Computed values

We ran transition-state theory on r²SCAN+rVV10 on the reaction Ge-O + NH3 → Ge-NH2 + H-O of one molecule with one Ge-O bond in a-GeO2 (single bond chosen as typical (1.76 Å), attacked Ge with O neighbours at 1.76/1.76/1.76/1.77 Å, leaving O linked to 2 Ge at 126° to the bond) (remark: not checked against measurements; a learned potential made the glass; other bonds change too; may be several orders of magnitude too high; the highest of 2 saddles; includes a lasting rearrangement of the glass; a higher saddle may lie on the way; no tunnelling or back reaction) and found that its log10 of the number of reactions per bond per second at 25 °C when equilibrated with the gas at 1 bar is -17.9.
We ran transition-state theory on r²SCAN+rVV10 on the reaction Si-Si + H2S → Si-SH + H-Si of one molecule with one Si-Si bond in a-Si:H with C_H = 10 at.% (simulation cell: H12Si108) (at one reaction site screened for a low transition-state energy, with a 2.39 Å bond, first shell of attacked Si: 4 Si, of leaving Si: 4 Si at 94°, 120° and 124° from that bond) (remark: not checked against measurements; a learned potential made the glass; other bonds change too; some cells of the glass have a lower form; may be several orders of magnitude too high; no tunnelling or back reaction) and found that its log10 of the number of reactions per bond per second at 25 °C when equilibrated with the gas at 1 bar is -7.7.
When the reaction Si-O + HF → Si-F + H-O of one molecule with one Si-O bond in a-Y2Si2O7 (for one representative 1.64 Å Si–O bond, attacked Si coordinated by 4 O, leaving O by 2 Si, Si–O–Si angle 134°) is calculated with transition-state theory on r²SCAN+rVV10 (remark: not checked against measurements; a learned potential made the glass; other bonds change too; the search is unsure in glasses with a metal; rough, as the saddle's unstable mode wasn't resolved; leaves out any barrier to the bond's final parting; no tunnelling or back reaction), the log10 of the number of reactions per bond per second at 400 °C when equilibrated with the gas at 1 bar is -2.8 and the log10 of the number of reactions per bond per second at 900 °C when equilibrated with the gas at 1 bar is 0.7.
When the reaction Ti-O + NH3 → Ti-NH2 + H-O of one molecule with one Ti-O bond in a-TiSi2O6 (single typical site: bond length 1.93 Å, Ti under attack with 5 O neighbors, departing O with 3 Ti neighbors and angles to the bond of 92° and 128°) is calculated with transition-state theory on r²SCAN+rVV10 (remark: not checked against measurements; a learned potential made the glass; other bonds change too; the search is unsure in glasses with a metal; no tunnelling or back reaction), the log10 of the number of reactions per bond per second at 400 °C when equilibrated with the gas at 1 bar is -3.3 and the log10 of the number of reactions per bond per second at 900 °C when equilibrated with the gas at 1 bar is 1.0.
When the reaction Ca-O + NH3 → Ca-NH2 + H-O of one molecule with one Ca-O bond in a-CaMgSi2O6 (at a single 2.31 Å bond chosen to give a low transition state and a low product, with the attacked Ca bonded to 6 O and the departing O bonded to 1 Si and 2 Ca at 108° and 132° to the bond) is calculated with transition-state theory on r²SCAN+rVV10 (remark: not checked against measurements; a learned potential made the glass; other bonds change too; may be several orders of magnitude too high; the search is unsure in glasses with a metal; the attacked bond doesn't fully break; no tunnelling or back reaction), the log10 of the number of reactions per bond per second at 25 °C when equilibrated with the gas at 1 bar is -6.0.
We ran transition-state theory on r²SCAN+rVV10 on the reaction Zn-O + H2O → Zn-OH + H-O of one molecule with one Zn-O bond in amorphous ZnSnO3 (at one 1.99 Å bond picked as typical, with the attacked Zn bonded to 4 O, and the leaving O to 4 Zn at angles of 90°, 109° and 113° to the bond) (remark: not checked against measurements; a learned potential made the glass; other bonds change too; may be several orders of magnitude too high; the search is unsure in glasses with a metal; rough, as the saddle's unstable mode wasn't resolved; the energy may include a settling of the glass; no tunnelling or back reaction) and found that its log10 of the number of reactions per bond per second at 25 °C when equilibrated with the gas at 1 bar is -23.6.
When the reaction Si-O + CH3OH → Si-OCH3 + H-O of one molecule with one Si-O bond in borophosphosilicate glass with three B and two P to 14 Si (modelled as Si28B6P4O75) (at one 1.66 Å bond picked for a low transition state, with the attacked Si bonded to 4 O, and the leaving O to 1 P and 1 Si at an angle of 123° to the bond) is calculated with transition-state theory on r²SCAN+rVV10 (remark: not checked against measurements; the glass is a bond-switching model; other bonds change too; rough, as the saddle's unstable mode wasn't resolved; includes a lasting rearrangement of the glass; a higher saddle may lie on the way; no tunnelling or back reaction), the log10 of the number of reactions per bond per second at 400 °C when equilibrated with the gas at 1 bar is 3.0 and the log10 of the number of reactions per bond per second at 900 °C when equilibrated with the gas at 1 bar is 3.5.
We ran transition-state theory on r²SCAN+rVV10 on the reaction Ga-O + NH3 → Ga-NH2 + H-O of one molecule with one Ga-O bond in amorphous InGaZnO4 (at one 1.84 Å bond picked as typical, with the attacked Ga bonded to 4 O, and the leaving O to 2 Ga and 1 Zn at angles of 111° and 113° to the bond) (remark: not checked against measurements; a learned potential made the glass; other bonds change too; the search is unsure in glasses with a metal; the attacked bond doesn't fully break; no tunnelling or back reaction) and found that its log10 of the number of reactions per bond per second at 400 °C when equilibrated with the gas at 1 bar is -15.0 and its log10 of the number of reactions per bond per second at 900 °C when equilibrated with the gas at 1 bar is -6.6.
We ran transition-state theory on r²SCAN+rVV10 on the reaction W-O + H2S → W-SH + H-O of one molecule with one W-O bond in a-WO3 (at one 1.7 Å bond picked for a low transition state, with the attacked W bonded to 4 O, and the leaving O to 1 W) (remark: not checked against measurements; a learned potential made the glass; other bonds change too; its cells are open ones, with large voids; the search is unsure in glasses with a metal; the attacked bond doesn't fully break; no tunnelling or back reaction) and found that its log10 of the number of reactions per bond per second at 400 °C when equilibrated with the gas at 1 bar is 6.5 and its log10 of the number of reactions per bond per second at 900 °C when equilibrated with the gas at 1 bar is 5.9.